Sn3SiC4 [P-43m], +1% biaxial strain in the (001) plane by MS2 (remark: doubtful: the k-points may have missed a band edge, or a crossing of bands) -> average electron effective mass 0.38 m_0
rosiaite (lead metaantimonate), biaxial ε∥ = +2.4%, (101̄0) plane by DFT-PBEsol -> average electron effective mass 0.39 m_0